Calculated properties

r2SCAN meta-GGA gives the Mg-Pd-Au compound MgPd6Au2 in P4_2/mnm, No. 136 a Fermi-level density of states of 0.74 per eV per atom.